Computed values

* wurtzite GaN (space group P63mc, no. 186), F-Al pair (F_N–Al_Ga), charge 0, atom: N with 1 Al at 1.85 Å and 3 Ga at 1.95 to 1.97 Å, 1.9 Å from the defect: r²SCAN N Bader charge q (ground state) -1.83 e, change in N Bader charge relative to the perfect crystal -0.22 e
* hydroxylated (001) surface of monoclinic HfO2 with 7.6 bridging OH groups per nm², N atom (in C12H29N3Ta; bonded to 2 C and Ta) of the adsorbed product of the step O-H* + Ta(NtBu)(NEt2)3 → O-Ta(NtBu)(NEt2)2* + HNEt2, adsorption density 0.95 nm⁻²: r²SCAN on r²SCAN+rVV10 geometries (remark: the product may have lower forms) ground-state QTAIM charge of N -1.24 e, QTAIM charge of N in the presence of the core hole, including the hole's charge -1.17 e, adsorbate's uptake of Bader electrons in response to core ionisation (overstates the charge transfer) 0.18